* amorphous InGaZnO4, O atom (of those within 4 Å) whose 1s level changes most at an O vacancy (charge 0): LAK on r2SCAN geometries (remark: such values missed their lab check; a learned potential made the glass; some sites may ionize in a larger cell; some sites include a lasting rearrangement of the glass) average absolute ¹⁷O quadrupole coupling constant C_Q for 64 sites 3.37 MHz, ¹⁷O C_Q magnitude (min of 64 sites) 0.94 MHz, highest absolute value of C_Q(¹⁷O) across 64 sites 6.05 MHz, standard deviation (1σ) of the magnitude of the ¹⁷O quadrupolar coupling constant C_Q over 64 sites 1.17 MHz, 3-site mean of the magnitude of C_Q = eQV_zz/h for O-17 bound to 2 Ga and 1 Zn 4.96 MHz, 6-site mean of the magnitude of C_Q = eQV_zz/h for O-17 bound to 1 Ga and 2 Zn 3.69 MHz